DFT results

Compound, Space group, Functional, Result
rhombohedral Br8 Ge3 Sn1, R-3m, r2SCAN+rVV10, dNN(Ge–Br) 2.82 angstrom; dNN(Sn–Br) 2.96 angstrom
monoclinic Bi2 Ga1 In1 O6, P2_1/c, r²SCAN, dNN(Ga–O) 2.00 angstrom; dNN(In–O) 2.18 angstrom; dNN(Bi–O) 2.24 angstrom
cubic Lu1 Nb1 O6 Ra2, Fm-3m, r²SCAN, dNN(Nb–O) 2.01 angstrom; dNN(Lu–O) 2.22 angstrom; dNN(Ra–O) 3.00 angstrom
tetragonal Ca2 Rh2 Sn1, P4/mbm, r²SCAN, Rh–Rh nearest-neighbor distance 2.60 angstrom; dNN(Rh–Sn) 2.68 angstrom; dNN(Ca–Rh) 2.95 angstrom
orthorhombic Sr2 Te3 Zn1, Pnma, r2SCAN+rVV10, dNN(Zn–Te) 2.63 angstrom; dNN(Sr–Te) 3.27 angstrom
tetragonal Ce3 Cr2 N6, I4/mmm, r²SCAN, dNN(Cr–N) 1.91 angstrom; dNN(Ce–N) 2.26 angstrom
triclinic S10 Ti5 V1, P-1, r²SCAN, dNN(Ti–S) 2.38 angstrom; dNN(V–S) 2.45 angstrom
monoclinic Bi4 Ga1 In7, C2/m, r2SCAN+rVV10, dNN(In–Ga) 2.76 angstrom; dNN(In–Bi) 3.05 angstrom; In–In nearest-neighbor distance 3.06 angstrom
orthorhombic Cl1 I3 Ru1, Cmcm, r2SCAN+rVV10, dNN(Ru–Cl) 2.35 angstrom; dNN(Ru–I) 2.58 angstrom
orthorhombic Ba1 Ca1 Zn4, Immm, r²SCAN, Zn–Zn nearest-neighbor distance 2.58 angstrom; dNN(Ca–Zn) 3.29 angstrom; dNN(Ba–Zn) 3.32 angstrom
tetragonal Ba1 Bi1 Cu1 Sb1, P4/nmm, r2SCAN+rVV10, dNN(Cu–Sb) 2.63 angstrom; Bi–Bi nearest-neighbor distance 3.22 angstrom; dNN(Ba–Sb) 3.51 angstrom
Mg5Ag5Zn2, R-3m, r²SCAN, dNN(Ag–Zn) 2.61 angstrom; dNN(Mg–Ag) 2.75 angstrom
SrSn, Pnma, r²SCAN, Sn–Sn nearest-neighbor distance 2.93 angstrom; dNN(Sr–Sn) 3.44 angstrom
trigonal Au3 In2, P-3m1, r²SCAN, dNN(Au–In) 2.77 angstrom; Au–Au nearest-neighbor distance 2.89 angstrom
hexagonal Ba1 In2 Sn3, P6/mmm, r²SCAN, dNN(In–Sn) 3.19 angstrom; dNN(Ba–In) 3.75 angstrom
monoclinic Ba3 Pt1 Zn3, C2/m, r²SCAN, dNN(Pt–Zn) 2.63 angstrom; Zn–Zn nearest-neighbor distance 2.84 angstrom; dNN(Ba–Zn) 3.26 angstrom
tetragonal Br3 Na7 O2, I4/mmm, r²SCAN, dNN(Na–O) 2.25 angstrom; dNN(Na–Br) 2.93 angstrom
monoclinic Ag2 Ba1 S2 Si1 Te2, C2, r2SCAN+rVV10, dNN(Si–S) 2.11 angstrom; dNN(Si–Te) 2.53 angstrom; dNN(Ag–Te) 2.68 angstrom; dNN(Ag–S) 2.70 angstrom; dNN(Ba–S) 3.28 angstrom
monoclinic Au2 Ba8 Rh3, C2/m, r²SCAN, dNN(Ba–Rh) 2.98 angstrom; dNN(Ba–Au) 3.30 angstrom
hexagonal Ca2 Cu1 Mg2 P3, P6_3/mmc, r²SCAN, dNN(Cu–P) 2.39 angstrom; dNN(Mg–P) 2.52 angstrom; dNN(Ca–P) 2.98 angstrom
orthorhombic B2 Fe3 O6, Pnnm, r2SCAN+U, dNN(B–O) 1.37 angstrom; dNN(Fe–O) 2.05 angstrom
monoclinic As4 Hf1 Ni2 Pd2 Ti1 Zr1, Pm, r²SCAN, dNN(Ni–As) 2.34 angstrom; dNN(Pd–As) 2.49 angstrom; dNN(Hf–As) 2.58 angstrom; dNN(Ti–As) 2.65 angstrom; dNN(Zr–As) 2.68 angstrom
Ba2Mg3In5, P-4m2, r²SCAN, dNN(Mg–In) 2.87 angstrom; Mg–Mg nearest-neighbor distance 2.98 angstrom; In–In nearest-neighbor distance 3.00 angstrom; dNN(Ba–In) 3.68 angstrom
hexagonal yttrium monobismuthide, P6_3/mmc, r2SCAN+rVV10, dNN(Y–Bi) 3.18 angstrom
Nb2Pd9Au, P4/mmm, r²SCAN, dNN(Nb–Pd) 2.66 angstrom; Pd–Pd nearest-neighbor distance 2.75 angstrom; dNN(Pd–Au) 2.79 angstrom
rhombohedral C3 N1 S3 Sc8, R-3m, r²SCAN, dNN(Sc–C) 2.31 angstrom; dNN(Sc–N) 2.32 angstrom; dNN(Sc–S) 2.60 angstrom
triclinic C20H12Cl4N2O2, P-1, r2SCAN+rVV10, dNN(H–O) 0.99 angstrom; dNN(C–H) 1.08 angstrom; dNN(C–N) 1.16 angstrom; dNN(C–O) 1.32 angstrom; C–C nearest-neighbor distance 1.38 angstrom; dNN(C–Cl) 1.72 angstrom
monoclinic europium oxide hydroxide, -, r²SCAN, dNN(O–H) 0.96 angstrom; dNN(Eu–O) 2.32 angstrom
Y2Fe3, Cmce, r²SCAN, Fe–Fe nearest-neighbor distance 2.45 angstrom; dNN(Y–Fe) 2.95 angstrom
hexagonal Al2 Cu1 Hf6, P-62m, r²SCAN, dNN(Hf–Cu) 2.64 angstrom; dNN(Hf–Al) 2.92 angstrom
trigonal B1 Sb6 Ti10, P-31m, r²SCAN, dNN(Ti–B) 2.28 angstrom; Ti–Ti nearest-neighbor distance 2.72 angstrom; dNN(Ti–Sb) 2.74 angstrom
cubic Ag3 Mn4 O12 Zr1, Im-3, r2SCAN+U, dNN(Mn–O) 1.94 angstrom; dNN(Ag–O) 2.15 angstrom; dNN(Zr–O) 2.46 angstrom